First-principles data

Crystal  Theory  Remark  n-type SBH [eV]  p-type SBH [eV]
AuPb₂/AlGaAs₂(110) interface  r2SCAN with HSE06 band edges  this method failed its lab check  1.08  0.66